Calculations on surface decomposition of Ti(CH3)Cl* to Ti(CH3)* + Cl* on the Al termination of Al3Ti(110) with RPBE//rev-vdW-DF2 (remark: the program warned about an electronic state) yield a forward activation barrier from the adsorbed reactant of 1.01 eV.

Calculations on the gas-phase ion-pair formation e⁻ + W(CO)(PH3) → W(PH3)⁻ (rearranged) + CO⁺ + e⁻ with B2GP-PLYP-D3(BJ)//ωB97X-D3(BJ) (remark: not checked against measurements) yield a thermochemical onset at 0 K of 13.96 eV.